DFT-HSE06 run on NbVC (#12) finished: density of states within about 0.2 eV of the Fermi energy = 0.252 states/eV per atom
DFT-HSE06 run on Ni2Sn3 (P63/mmc) finished: density of states within about 0.2 eV of the Fermi energy = 0.255 states/eV per atom
DFT-HSE06 run on Sr₂Mg₆Sn₃ (10-10) (#189), 22.4 Å film finished: density of states within about 0.2 eV of the Fermi energy = 0.233 states/eV per atom
DFT (LDA) run on Sc₃IrRh₂Sn₃ (10-10) (#189), 6.4 Å film finished: density of states within about 0.2 eV of the Fermi energy = 0.802 states/eV per atom
DFT-r2SCAN run on UOS (uranium oxysulphide) (#129), (100) surface plane, 7.5 Å film (remark: doubtful) finished: density of states within about 0.2 eV of the Fermi energy = 0.588 states/eV per atom, spin polarization P close to the Fermi level = 99.88 %
DFT-HSE06 run on MoPt (101) (#123), 6.8 Å film finished: density of states within about 0.2 eV of the Fermi energy = 0.803 states/eV per atom
DFT-PBEsol run on Ti₂CoNi₂Si₄ (11-20) (#156), 3.8 Å film finished: density of states within about 0.2 eV of the Fermi energy = 0.778 states/eV per atom
HSE12s run on AuZn5 (P21/m), (010) surface, 16.0 Å film finished: density of states within about 0.2 eV of the Fermi energy = 0.256 states/eV per atom
vdW-DF run on Ti₄RuPd (110) (#123), 8.6 Å film finished: density of states within about 0.2 eV of the Fermi energy = 1.180 states/eV per atom
DFT-r2SCAN run on ZrAg₂In (#225) finished: density of states within about 0.2 eV of the Fermi energy = 0.359 states/eV per atom, average band velocity magnitude at EF = 6.723 10⁵ m/s
DFT-PBEsol run on CoAl₆Ge₂ (10-10) (#189), 11.5 Å film finished: density of states within about 0.2 eV of the Fermi energy = 0.403 states/eV per atom
v2-sregTM run on VRh₅ (010) (#65), 16.9 Å film finished: density of states within about 0.2 eV of the Fermi energy = 0.926 states/eV per atom
DFT-PBEsol run on Ni₂GaP, (010) film, about 8 Å thick (on the ordered crystal's own axes), with As for the outermost P finished: density of states within about 0.2 eV of the Fermi energy = 0.513 states/eV per atom
r2SCAN+rVV10 run on CoPS₃ (cobalt thiophosphate) (#12) finished: density of states within about 0.2 eV of the Fermi energy = 0.529 states/eV per atom
DFT (LDA) run on MoRuAl (110) (#107), 6.2 Å film finished: density of states within about 0.2 eV of the Fermi energy = 0.667 states/eV per atom
DFT-HSE06 run on Pd₆CuZn₂ (100) (#69), 8.0 Å film (remark: doubtful) finished: density of states within about 0.2 eV of the Fermi energy = 0.292 states/eV per atom
vdW-DF-cx run on Hf₂VSe₃Te₃ (#8), sheet, 2 layers finished: density of states within about 0.2 eV of the Fermi energy = 0.513 states/eV per atom, spin polarization P close to the Fermi level = 75.81 %, largest local spin magnetic moment μ_spin = 1.544 μ_B
v2-sregTM run on Ru2Pt3 (R-3m), (10-11) surface, 9.4 Å film finished: density of states within about 0.2 eV of the Fermi energy = 1.325 states/eV per atom
r2SCAN+SOC run on V₇Sn (100) (#139), 10.6 Å film finished: density of states within about 0.2 eV of the Fermi energy = 1.291 states/eV per atom
DFT-r2SCAN run on Rh₅Zn, (101) film, about 10 Å thick ({331} on the underlying cubic axes), with Pt for the outermost Rh finished: density of states within about 0.2 eV of the Fermi energy = 1.192 states/eV per atom
DFT-r2SCAN run on YSc₂PtGa₃Ge₂ (#38) finished: density of states within about 0.2 eV of the Fermi energy = 0.432 states/eV per atom
DFT (LDA) run on CaYTeSe (11-20) (#160), 4.2 Å film finished: density of states within about 0.2 eV of the Fermi energy = 0.923 states/eV per atom
MS-B86bl run on TiVN (100) (#14), 10.0 Å film finished: density of states within about 0.2 eV of the Fermi energy = 0.693 states/eV per atom
BLYP run on hcp aluminium (10-11), 6.5 Å film finished: density of states within about 0.2 eV of the Fermi energy = 0.455 states/eV per atom